DFT results

## Zn2SnO4 (P4122) with Ce on 6.25% of the Zn sites (1.5×10²¹ cm⁻³), periodic array of neutral dopants, site beside 4 O, at the undoped r2SCAN lattice, site symmetry 2, no spin-orbit coupling
r2SCAN meta-GGA results
remark: not checked against measurements
M_rms·V_cell for dopant scattering of electrons (q = 0.81 Å⁻¹, states 1.69 eV from Ec): 9 eV Å³